According to DFT-r2SCAN, Rb₁₂IClBr₁₀ in C2/m has a shortest I–neighbor distance in the first coordination shell of 3.655 Å and a distance from iodine to the furthest atom in its first coordination sphere of 4.176 Å.
At the r2SCAN+D3(BJ) level, beta-BiI in C2/m shows a shortest I–neighbor distance in the first coordination shell of 3.110 Å and a distance from iodine to the furthest atom in its first coordination sphere of 3.124 Å.